DFT results

compound  case  method  remark  result
Ir(CH2CHCH2)(CO)3* dissociation into Ir(CO)3* and CH2CHCH2* on O-precovered Ir(211) (7.7 O/nm²)  1.82 nm² surface supercell  rev-vdW-DF2  this method missed its lab check on clean surfaces' barriers; the barrier may be too high, as the path starts above the reactants' lowest state; a lower path may have been missed  energy of the transition state relative to the gas-phase reactant -1.31 eV
amorphous SiO2 with 4.1 OH per nm²  reaction O-H* + O-V(NMe2)3* → (O)2V(NMe2)2* + HNMe2 (later ligand exchange; following O-H* + V(NMe2)4 → O-V(NMe2)3* + HNMe2; the grafted V is bonded to one O of the surface), 1.45 nm² cell  r2SCAN+rVV10  one patch of a glass that a learned potential made  zero-point correction to the activation barrier -0.09 eV; zero-point correction to the reaction energy (to the separated products) -0.01 eV